First-principles data

monoclinic Li$_2$PbGeS$_3$Se (space group Cm), neutral $\mathrm{Se_{Pb}}$, 32-atom cell
functional: r2SCAN meta-GGA
average outward movement of the atoms coordinating the defect site: 0.041 angstrom
largest displacement of a host atom: 0.301 angstrom

Sr2ZnGa2 (space group C2/m), neutral Zn-on-Ga antisite (4-fold site), 30-atom cell
functional: r2SCAN meta-GGA
average outward movement of the atoms coordinating the defect site: 0.021 angstrom
largest displacement of a host atom: 0.097 angstrom

tetragonal Y$_2$Pt$_9$Ag (space group P4/mmm), neutral $\mathrm{V_{Y}}$, 24-atom cell
functional: r2SCAN meta-GGA
average outward movement of the atoms coordinating the defect site: -0.097 angstrom
largest displacement of a host atom: 0.155 angstrom

trigonal Zn$_6$Se$_5$Te (space group P31m), neutral $\mathrm{Te_{Se}}$ (site 2 of 2), 36-atom cell
functional: r2SCAN meta-GGA
average outward movement of the atoms coordinating the defect site: 0.130 angstrom
largest displacement of a host atom: 0.137 angstrom

cubic ScIrNiIn (space group F-43m), neutral $\mathrm{Ni_{Sc}}$, 32-atom cell
functional: r2SCAN meta-GGA
average outward movement of the atoms coordinating the defect site: -0.127 angstrom
largest displacement of a host atom: 0.147 angstrom

monoclinic BeV$_2$O$_6$ (space group C2), neutral $\mathrm{v_{O}}$ (site 1 of 3), 36-atom cell
functional: HSE06 hybrid DFT
average outward movement of the atoms coordinating the defect site: 0.661 angstrom
largest displacement of a host atom: 1.135 angstrom

Ga2Al2B3P7 (space group Cm), neutral Ga-on-Al antisite (site 1 of 2), 42-atom cell
functional: r2SCAN meta-GGA
average outward movement of the atoms coordinating the defect site: -0.004 angstrom
largest displacement of a host atom: 0.006 angstrom

TiPt4Ni3Si8 (space group Pm), neutral Ni-on-Pt antisite (site 2 of 4), 32-atom cell
functional: r2SCAN meta-GGA
average outward movement of the atoms coordinating the defect site: -0.060 angstrom
largest displacement of a host atom: 0.134 angstrom

hexagonal TaCrGaC (space group P-6m2), neutral $\mathrm{Ga_{Cr}}$, 32-atom cell
functional: r2SCAN meta-GGA
average outward movement of the atoms coordinating the defect site: 0.061 angstrom
largest displacement of a host atom: 0.087 angstrom

Pt3PdNi7 (space group P1), neutral Pt vacancy (site 2 of 3), 33-atom cell
functional: r2SCAN meta-GGA
average outward movement of the atoms coordinating the defect site: -0.061 angstrom
largest displacement of a host atom: 0.094 angstrom

tetragonal FePdNi (space group I4mm), neutral $\mathrm{V_{Fe}}$, 27-atom cell
functional: r2SCAN meta-GGA
average outward movement of the atoms coordinating the defect site: -0.043 angstrom
largest displacement of a host atom: 0.115 angstrom

hexagonal Sc$_3$GeN$_2$ (space group P6$_3$/mmc), neutral $\mathrm{V_{Sc}}$ (3-fold site), 36-atom cell
functional: r2SCAN meta-GGA
average outward movement of the atoms coordinating the defect site: 0.212 angstrom
largest displacement of a host atom: 0.214 angstrom

cubic CoPd$_7$ (space group Fm-3m), neutral $\mathrm{V_{Pd}}$ (next to 12 Pd), 32-atom cell
functional: r2SCAN meta-GGA
average outward movement of the atoms coordinating the defect site: -0.047 angstrom
largest displacement of a host atom: 0.047 angstrom

SrMg2H6 (space group P4/mmm), neutral Sr vacancy, 72-atom cell
functional: r2SCAN meta-GGA
average outward movement of the atoms coordinating the defect site: 0.163 angstrom
largest displacement of a host atom: 0.181 angstrom

cubic UAuCu$_4$ (space group F-43m), neutral $\mathrm{U_{Au}}$, 24-atom cell
functional: DFT (PBEsol)
remark: not the ground state
average outward movement of the atoms coordinating the defect site: -0.004 angstrom
largest displacement of a host atom: 0.352 angstrom

tetragonal YSeF (space group P4/nmm), neutral $\mathrm{V_{Y}}$, 24-atom cell
functional: r2SCAN meta-GGA
remark: doubtful: the result may have an error that comes from the set-up or the analysis
average outward movement of the atoms coordinating the defect site: 0.233 angstrom

tetragonal Zr$_2$PtGe$_2$ (space group P4/mbm), neutral $\mathrm{V_{Pt}}$, 30-atom cell
functional: r2SCAN meta-GGA
average outward movement of the atoms coordinating the defect site: -0.107 angstrom
largest displacement of a host atom: 0.108 angstrom

triclinic In$_7$P$_6$As (space group P1), neutral $\mathrm{P_{In}}$ (site 1 of 7), 28-atom cell
functional: DFT (PBEsol)
average outward movement of the atoms coordinating the defect site: -0.136 angstrom
largest displacement of a host atom: 0.179 angstrom

Ag3Al5 (space group P1), neutral Al vacancy (site 5 of 5), 32-atom cell
functional: r2SCAN meta-GGA
average outward movement of the atoms coordinating the defect site: -0.033 angstrom
largest displacement of a host atom: 0.075 angstrom

Mn2Fe5Ni3 (space group P2/m), neutral Ni-on-Mn antisite, 40-atom cell
functional: r2SCAN meta-GGA
average outward movement of the atoms coordinating the defect site: -0.025 angstrom
largest displacement of a host atom: 0.084 angstrom

Ca3Cu2Ga9 (space group C2/m), neutral Ga vacancy (8-fold site), 28-atom cell
functional: r2SCAN meta-GGA
average outward movement of the atoms coordinating the defect site: 0.004 angstrom
largest displacement of a host atom: 0.232 angstrom

tetragonal Ta$_{14}$WMo (space group P4/mmm), neutral $\mathrm{W_{Ta}}$ (site 4 of 5), 32-atom cell
functional: r2SCAN meta-GGA
average outward movement of the atoms coordinating the defect site: -0.041 angstrom
largest displacement of a host atom: 0.042 angstrom

Y10Sn3As3 (space group P-62m), neutral Sn-on-As antisite, 32-atom cell
functional: r2SCAN meta-GGA
average outward movement of the atoms coordinating the defect site: 0.033 angstrom
largest displacement of a host atom: 0.080 angstrom

monoclinic SrLa$_2$P (space group Cm), neutral $\mathrm{V_{Sr}}$, 36-atom cell
functional: r2SCAN meta-GGA
average outward movement of the atoms coordinating the defect site: -0.018 angstrom
largest displacement of a host atom: 0.047 angstrom

tetragonal Zr$_4$PdAu (space group P4/mmm), neutral $\mathrm{Au_{Zr}}$ (14-fold site), 24-atom cell
functional: r2SCAN meta-GGA
average outward movement of the atoms coordinating the defect site: -0.007 angstrom
largest displacement of a host atom: 0.206 angstrom

monoclinic SnGe$_8$Si$_3$ (space group Cm), neutral $\mathrm{Ge_{Si}}$ (next to 3 Ge and 1 Si), 24-atom cell
functional: r2SCAN meta-GGA
average outward movement of the atoms coordinating the defect site: 0.034 angstrom
largest displacement of a host atom: 0.043 angstrom

monoclinic Sn$_2$Cr$_3$Se$_8$ (space group C2/m), neutral $\mathrm{V_{Cr}}$ (site 1 of 2), 26-atom cell
functional: r2SCAN meta-GGA
average outward movement of the atoms coordinating the defect site: 0.118 angstrom
largest displacement of a host atom: 0.142 angstrom

triclinic LaYTiO$_5$ (space group P1), neutral $\mathrm{Ti_{La}}$, 32-atom cell
functional: HSE06 hybrid DFT
average outward movement of the atoms coordinating the defect site: -0.116 angstrom
largest displacement of a host atom: 0.823 angstrom

orthorhombic BaPtAl$_2$ (space group Cmcm), neutral $\mathrm{V_{Ba}}$, 32-atom cell
functional: r2SCAN meta-GGA
average outward movement of the atoms coordinating the defect site: -0.056 angstrom
largest displacement of a host atom: 0.368 angstrom

monoclinic Hf$_5$ZrN$_4$O$_6$ (space group Cm), neutral $\mathrm{V_{Hf}}$ (site 3 of 5), 32-atom cell
functional: r2SCAN meta-GGA
average outward movement of the atoms coordinating the defect site: 0.163 angstrom
largest displacement of a host atom: 0.372 angstrom

trigonal MgCd$_5$STe$_5$ (space group P3m1), neutral $\mathrm{Cd_{Te}}$ (site 1 of 5), 36-atom cell
functional: r2SCAN meta-GGA
average outward movement of the atoms coordinating the defect site: -0.008 angstrom
largest displacement of a host atom: 0.220 angstrom

orthorhombic Ta$_6$NbN$_7$ (space group Amm2), neutral $\mathrm{V_{N}}$ (site 4 of 4), 28-atom cell
functional: r2SCAN meta-GGA
average outward movement of the atoms coordinating the defect site: 0.013 angstrom
largest displacement of a host atom: 0.024 angstrom